Calculated properties

LDA run on Li4Al3GaC4 (#215) finished: mixing energy relative to LiGaC and LiAlC in the F-43m structure = 0.990 meV atom⁻¹